Calculated properties

1. Hf5S7Se3, sheet: HISS E_vac − E_CBM 4.84 eV
2. Ru2Si (No. 12), (001) surface, 16.2 Å slab: r2SCAN+rVV10 (remark: doubtful: it includes the strain energy of another functional's geometry) surface energy 2.96 J/m²